First-principles data

Q: What does HSE06 (partly with r2SCAN force constants) + T-matrix give for interstitial F in α-Ga2O3 [R-3c] (charge -1) (remark: not checked against measurements; the defect's scattering is probably a little low; a charged defect's resonance can depend on the cell's size)?
A: The ν_res, lowest resonant scattering frequency of phonons, sharp or broad, from phase shifts is 4.1 THz.

Task: estimate the PBEsol (partly with r2SCAN force constants) + T-matrix result for Li on Si's site in 3C-SiC [F-43m] (charge -1, 2 unpaired electrons) (remark: not checked against measurements; the defect's scattering is probably a little low; a charged defect's resonance can depend on the cell's size; leaves out scattering by the defect's spin or reorientation; rough, as its electronic state depends on the k-points; sensitive to a small gap between the defect's levels).
Answer: ν_res, lowest resonant scattering frequency of phonons, sharp or broad, from phase shifts 12 THz

Q: What does HSE06 (partly with r2SCAN force constants) + T-matrix give for a Ba_Ga center in cubic gallium arsenide (charge -1, Ba relaxed off the site) (remark: not checked against measurements; the defect's scattering is probably a little low; a charged defect's resonance can depend on the cell's size; from a small supercell, whose images affect the defect strongly; rough, as an atom is too loosely held to be harmonic)?
A: The ν_res, lowest resonant scattering frequency of phonons, sharp or broad, from phase shifts is 0.66 THz.

Task: estimate the HSE06 (partly with r2SCAN force constants) + T-matrix result for a Sc_Hf center in monoclinic hafnium oxide [P21/c] (charge -1) (remark: not checked against measurements; the defect's scattering is probably a little low; a charged defect's resonance can depend on the cell's size; the host's anharmonic force constants fit less well than usual).
Answer: ν_res, lowest resonant scattering frequency of phonons, sharp or broad, from phase shifts 4.3 THz

Q: What does PBEsol (partly with r2SCAN force constants) + T-matrix give for a Sc_C center in cubic diamond (carbon) (charge -1) (remark: not checked against measurements; from a small supercell, whose images affect the defect strongly)?
A: The ν_res, lowest resonant scattering frequency of phonons, sharp or broad, from phase shifts is 4.4 THz.